Simulation summary

formula & system & functional & remark & aluminum-27 nuclear quadrupole coupling eQV_zz/h [MHz] & spin density integrated over the atom's Voronoi cell [electrons] \\
\hline
AlN & germanium-on-aluminum substitution neighboring a hafnium-on-aluminum substitution, charge +1, spin 1/2, about C1 symmetry, nucleus: Al with 4 N at 1.87 to 1.90 Å, 3.15 Å from the atom with the most spin & PBEsol on HSE06 geometries & this charge is never the stable one & -2.76 & 0.011 \\